{"formula": "Hf3InN4", "sg": "Pm-3m", "xc": "DFT-LDA", "N(E) within ~0.2 eV of E_F [states/eV per atom]": 0.273}
{"formula": "CoIr2NiSi4", "sg": "Pm", "case": "-1.5% biaxial strain in the (001) plane, other dimensions held", "xc": "DFT (PBEsol)", "N(E) within ~0.2 eV of E_F [states/eV per atom]": 0.297}